First-principles data

When the transition state of the gas-phase protolysis Mo(N(CH3)2)4 + N2H4 → Mo(N(CH3)2)3(NH2NH) + HN(CH3)2 (on the singlet potential energy surface) is calculated with ωB97X-D3(BJ), the length of the developing hydrogen–nitrogen bond is 1.24 Å and the Mayer bond order of the incipient H···N bond is 0.49.

We ran ωB97X-D3(BJ) on the product complex of the gas-phase protolysis Nb((CH3)3CN)(N(CH3)2)3 + (CH3)3CNH2 → Nb((CH3)3CNH)((CH3)3CN)(N(CH3)2)2 + HN(CH3)2 (singlet) and found that its H-N internuclear distance for the bond formed in going from reactants to products is 1.02 Å and its MBO(H–N) for the bond formed during the reaction is 0.94.

We ran ωB97X-D3(BJ) on the reactant complex of the gas-phase protolysis Ru(Me-amd)2(CO)2 + CH3OH → Ru(Me-amd)(CH3O)(CO)2 + HMe-amd (singlet; HMe-amd: N,N'-dimethylacetamidine, Me-amd: N,N'-dimethylacetamidinate) and found that its H-N internuclear distance for the bond formed in going from reactants to products is 2.03 Å and its MBO(H–N) for the bond formed during the reaction is 0.00.

When the transition state of the gas-phase addition W((CH3)3CN)2(N(CH3)2)2 + NH3 → W((CH3)3CNH)((CH3)3CN)(N(CH3)2)2(NH2) (on the singlet potential energy surface) is calculated with ωB97X-D3(BJ), the breaking H–N bond length is 1.34 Å, the bond order (Mayer) of the H–N bond undergoing cleavage is 0.42, the length of the developing tungsten–nitrogen bond is 2.34 Å, the Mayer bond order of the incipient W···N bond is 0.48, the length of the developing hydrogen–nitrogen bond is 1.25 Å and the Mayer bond order of the incipient H···N bond is 0.47.